Computed values

| Crystal | Space group | Case | Method | Substitution energy [eV] |
|---|---|---|---|---|
| Rb₂OsF₂Br₄ | #12 | substitutional S on the F site, sublattice concentration 1/8 | HSE06 | 3.4 |
| hexagonal ZrO | #189 | substitutional B on the O site, sublattice concentration 1/18 | HSE06 | 5.9 |